c-Si, cadmium interstitial (Cd_i), charge +1, spin 1/2, about Td symmetry, nucleus: Si with 4 Si at 2.35 Å, 9.73 Å from the atom with the most spin, mean of 12 alike
functional: DFT-HSE06
remark: this charge is never the stable one; probably depends on the cell's size
atomic spin population (Voronoi partitioning): 0.005 electrons
net p-electron spin within the atom's projector augmented-wave sphere: 0.001 electrons